Calculated properties

Formula; Symmetry; System; Functional; Remark; Electron affinity (EA) [eV]
SnZnSSe; No. 160; nanosheet, 3 layers; DFT (LDA); doubtful; 4.1
Al2PAs(010); No. 8; 7.9 Å film; HSE06+D4; -; 4.1